PBE+D3(BJ) run on Ag4ClI3 (space group #156), +4.5% shear strain between [1-100] and [0001] finished: nearest-neighbor distance averaged over all atoms = 2.778 Å, minimum distance from I to its nearest neighbors = 2.773 Å, maximum first-shell bond length around iodine = 3.048 Å
PBE+D3(BJ) run on WSeS (space group P-6m2), +2.4% biaxial strain in the (0001) plane, other dimensions held finished: nearest-neighbor distance averaged over all atoms = 2.479 Å, minimum distance from Se to its nearest neighbors = 2.539 Å, maximum first-shell bond length around selenium = 2.546 Å
PBEsol run on WC-type NbN (space group P-6m2), +1.5% shear strain between [0001] and [1-100] finished: nearest-neighbor distance averaged over all atoms = 2.196 Å, minimum distance from Nb to its nearest neighbors = 2.196 Å, maximum first-shell bond length around niobium = 2.229 Å
r2SCAN run on YSc2N3 (space group #139), +2.4% biaxial strain in the (001) plane, other dimensions held finished: nearest-neighbor distance averaged over all atoms = 2.241 Å, minimum distance from Y to its nearest neighbors = 2.390 Å, maximum first-shell bond length around yttrium = 2.402 Å
r2SCAN run on La2GeBr2, ultrathin sheet, +1.6% biaxial strain in its plane finished: nearest-neighbor distance averaged over all atoms = 3.105 Å, thickness d from the bottommost to the topmost atom = 6.836 Å, minimum distance from Br to its nearest neighbors = 3.122 Å, maximum first-shell bond length around bromine = 3.122 Å
PBE run on ZrSn2S6, ultrathin sheet finished: nearest-neighbor distance averaged over all atoms = 2.578 Å, thickness d from the bottommost to the topmost atom = 2.971 Å, a-axis lattice constant = 3.684 Å, b lattice parameter = 19.30 Å, mean distance between the zirconium site and the 6 closest atoms = 2.589 Å
PBEsol run on In2PBi (space group #160), -2.4% uniaxial strain along [11-20], other dimensions held finished: nearest-neighbor distance averaged over all atoms = 2.623 Å, minimum distance from Bi to its nearest neighbors = 2.811 Å, maximum first-shell bond length around bismuth = 2.896 Å
PBE run on potassium hexafluoroarsenate (space group #148), on the lattice of RbAsF6 finished: nearest-neighbor distance averaged over all atoms = 1.905 Å, mean distance between the potassium site and the 6 closest atoms = 2.730 Å
PBEsol run on InGaSb2 (space group #156), on the lattice of InAlSb2 finished: nearest-neighbor distance averaged over all atoms = 2.709 Å, mean distance between the gallium site and the 4 closest atoms = 2.700 Å
PBE run on NbMo2CN2 (space group #156), +3% shear strain between [0001] and [11-20] finished: nearest-neighbor distance averaged over all atoms = 2.160 Å, minimum distance from Mo to its nearest neighbors = 2.140 Å, maximum first-shell bond length around molybdenum = 2.247 Å
PBE run on SmZnSi (space group #129), -4.5% uniaxial strain along [100], other dimensions held finished: nearest-neighbor distance averaged over all atoms = 2.706 Å, minimum distance from Si to its nearest neighbors = 2.540 Å, maximum first-shell bond length around silicon = 2.618 Å
PBE run on Ti2SiGe (space group #10), -3.6% uniaxial strain along [100], other dimensions held finished: nearest-neighbor distance averaged over all atoms = 2.604 Å, minimum distance from Si to its nearest neighbors = 2.586 Å, maximum first-shell bond length around silicon = 2.880 Å
r2SCAN run on tetragonal Ruddlesden-Popper Sr3Hf2O7, +1.6% biaxial strain in the (001) plane, other dimensions held finished: nearest-neighbor distance averaged over all atoms = 2.204 Å, minimum distance from Hf to its nearest neighbors = 2.063 Å, maximum first-shell bond length around hafnium = 2.087 Å
PBEsol run on ScRh3Co3P4 (space group #6), -3.6% uniaxial strain along [010], other dimensions held finished: nearest-neighbor distance averaged over all atoms = 2.262 Å, minimum distance from Co to its nearest neighbors = 2.161 Å, maximum first-shell bond length around cobalt = 2.778 Å
PBEsol run on NbSeTe, ultrathin sheet, on the lattice of ReSeTe finished: nearest-neighbor distance averaged over all atoms = 2.652 Å, thickness d from the bottommost to the topmost atom = 3.980 Å, mean distance between the niobium site and the 8 closest atoms = 2.828 Å
PBEsol run on Cd2AsBr (space group #156), +1% biaxial strain in the (0001) plane, other dimensions held finished: nearest-neighbor distance averaged over all atoms = 2.641 Å, minimum distance from Cd to its nearest neighbors = 2.543 Å, maximum first-shell bond length around cadmium = 2.596 Å
PBEsol run on ScTiO3 (space group #167), on the lattice of ScYO3 finished: nearest-neighbor distance averaged over all atoms = 2.095 Å, mean distance between the titanium site and the 6 closest atoms = 2.195 Å
PBE run on wurtzite zinc telluride, +2.4% biaxial strain in the (0001) plane, other dimensions held finished: nearest-neighbor distance averaged over all atoms = 2.705 Å, minimum distance from Zn to its nearest neighbors = 2.705 Å, maximum first-shell bond length around zinc = 2.724 Å
PBEsol run on VZr (space group #221), +2.4% uniaxial strain along [001], other dimensions held finished: nearest-neighbor distance averaged over all atoms = 2.896 Å, minimum distance from V to its nearest neighbors = 2.896 Å, maximum first-shell bond length around vanadium = 2.896 Å
PBE run on Nb8CN7 (space group P-3m1), +1.5% shear strain between [1-100] and [0001] finished: nearest-neighbor distance averaged over all atoms = 2.200 Å, minimum distance from Nb to its nearest neighbors = 2.194 Å, maximum first-shell bond length around niobium = 2.238 Å
PBE run on In4AlP3As2 (space group #160), -2.4% biaxial strain in the (0001) plane, other dimensions held finished: nearest-neighbor distance averaged over all atoms = 2.502 Å, minimum distance from P to its nearest neighbors = 2.357 Å, maximum first-shell bond length around phosphorus = 2.549 Å
PBEsol run on CoTi (space group #221), on the lattice of CoAl finished: nearest-neighbor distance averaged over all atoms = 2.444 Å, mean distance between the titanium site and the 8 closest atoms = 2.444 Å
PBE run on PdPtSbBi (space group P3m1), +1.8% shear strain between [11-20] and [0001] finished: nearest-neighbor distance averaged over all atoms = 2.786 Å, minimum distance from Bi to its nearest neighbors = 2.850 Å, maximum first-shell bond length around bismuth = 2.877 Å
PBEsol run on InScN2 (space group #156), on the lattice of InAlN2 finished: nearest-neighbor distance averaged over all atoms = 2.017 Å, mean distance between the scandium site and the 4 closest atoms = 2.004 Å
PBEsol run on LaSc3B4O12 (space group #155), on the lattice of LaFe3B4O12 finished: nearest-neighbor distance averaged over all atoms = 1.510 Å, mean distance between the scandium site and the 6 closest atoms = 2.042 Å
PBE run on BaCuB2O5 (space group #5), +4.5% biaxial strain in the (001) plane, other dimensions held finished: nearest-neighbor distance averaged over all atoms = 1.606 Å, minimum distance from Cu to its nearest neighbors = 1.995 Å, maximum first-shell bond length around copper = 1.996 Å
PBE+D3(BJ) run on TaWSe4 (space group #12), +3% uniaxial strain along [001], other dimensions held finished: nearest-neighbor distance averaged over all atoms = 2.561 Å, minimum distance from Ta to its nearest neighbors = 2.577 Å, maximum first-shell bond length around tantalum = 2.613 Å
PBE run on Ga5AlP6 (space group #156), +1% uniaxial strain along [1-100], other dimensions held finished: nearest-neighbor distance averaged over all atoms = 2.388 Å, minimum distance from P to its nearest neighbors = 2.385 Å, maximum first-shell bond length around phosphorus = 2.399 Å
PBEsol run on LaPdIn2 (space group Cmmm), on the lattice of LaNiIn2 finished: nearest-neighbor distance averaged over all atoms = 2.762 Å, mean distance between the palladium site and the 6 closest atoms = 2.661 Å
r2SCAN run on chalcopyrite silver aluminum telluride, on the lattice of AgGaTe2 finished: nearest-neighbor distance averaged over all atoms = 2.674 Å, mean distance between the aluminum site and the 4 closest atoms = 2.634 Å
PBE run on cesium lead chloride (space group #221), on the lattice of CsHgCl3 finished: nearest-neighbor distance averaged over all atoms = 2.925 Å, mean distance between the lead site and the 6 closest atoms = 2.701 Å
PBE run on Ta4MoS10, ultrathin sheet, +0.8% biaxial strain in its plane finished: nearest-neighbor distance averaged over all atoms = 2.465 Å, thickness d from the bottommost to the topmost atom = 3.142 Å, minimum distance from S to its nearest neighbors = 2.433 Å, maximum first-shell bond length around sulfur = 2.506 Å